Hg₈Cd₇PtO₁₆ [#12] by r2SCAN meta-GGA → bulk modulus B 60 GPa